Calculated properties

Sc6YGaN8 [P-1]
functional: DFT-LDA
remark: doubtful: it includes the strain energy of another functional's geometry
Sc3YN4–Sc3GaN4 mixing energy (C2/m endmembers as reference): 20.09 meV per atom